- Hf5Ga2Ge3 (space group R-3m): DFT-PBEsol volume 19.7 Å³/atom